an N vacancy with added 2 H near the interface of pseudomorphic Al0.25Ga0.75N on GaN(0001), 1.6 Å into the GaN from interface 1, the Ga face, (0001), of GaN against Al0.25Ga0.75N / HISS (remark: one site in one model; not checked against measurements) / passivation reaction energy (negative if exothermic) exchanging atoms with H2 molecules (Fermi level at mid-gap of GaN) 0.12 eV
regular Ge-Ge bond plus H near the nitrided-GeO₂-on-Ge(001) interface, 1.1 Å into the Ge from interface 2 / r²SCAN (remark: one site in one model; the passivant doesn't stay bonded at the defect; not checked against measurements) / passivation reaction energy (negative if exothermic) exchanging atoms with H2 molecules (Fermi level at mid-gap of Ge) 0.11 eV
V_O–2H complex near the o-Hf₀.₅Zr₀.₅O₂(100)/a-SiO₂ interface, 5.9 Å into the orthorhombic Hf0.5Zr0.5O2 from interface 1 / HISS (remark: one site in one model; not checked against measurements) / passivation reaction energy (negative if exothermic) exchanging atoms with H2 molecules (Fermi level at mid-gap of orthorhombic Hf0.5Zr0.5O2) -0.43 eV
a C dangling bond (backed by three Si) with added H near the interface of nitrided SiO2 on 4H-SiC(11-20), 0.8 Å into the 4H-SiC from interface 1 / HSE (remark: one site in one model; a lower structure may be missing; this method missed its lab check) / passivation reaction energy (negative if exothermic) exchanging atoms with H2 molecules (Fermi level at mid-gap of 4H-SiC) -2.23 eV
N vacancy decorated with 2 H atoms in the interfacial region of Si₃N₄ on the polar faces of GaN, 1.4 Å into the GaN from interface 1, the Ga face, (0001), of GaN against Si3N4 / r²SCAN (remark: one site in one model; the passivant doesn't stay bonded at the defect; its depth differs with its charge; not checked against measurements) / passivation reaction energy (negative if exothermic) exchanging atoms with H2 molecules (Fermi level at mid-gap of GaN) -0.11 eV
Si on Ga's site with added H near the interface of Si3N4 on the polar faces of Al0.25Ga0.75N, 3.2 Å into the Al0.25Ga0.75N from interface 1, the metal face, (0001), of Al0.25Ga0.75N against Si3N4 / r²SCAN (remark: one site in one model; the passivant doesn't stay bonded at the defect; not checked against measurements) / passivation reaction energy (negative if exothermic) exchanging atoms with H2 molecules (Fermi level at mid-gap of Al0.25Ga0.75N) 0.88 eV
H-decorated N_Si near the interface of SiO₂ on Si(001), interface model 3, 0.8 Å into the amorphous SiO2 from interface 1 / HISS (remark: one site in one model; includes a wider rearrangement of the stack; its rebonding leaves an atom further out short of a bond; not checked against measurements) / passivation reaction energy (negative if exothermic) exchanging atoms with H2 molecules (Fermi level at mid-gap of Si) -0.93 eV
S on Si's site with added H near the interface of pseudomorphic Si0.75Ge0.25 on Si(001), 3.3 Å into the Si0.75Ge0.25 from interface 1 / HSE (remark: one site in one model; not checked against measurements) / passivation reaction energy (negative if exothermic) exchanging atoms with H2 molecules (Fermi level at mid-gap of Si0.75Ge0.25) -0.30 eV